PBE0-D3(BJ) gives gaseous SiI3N(C(CH3)(NCH3))(CH3) a longest silicon-iodine bond length of 2.55 Å.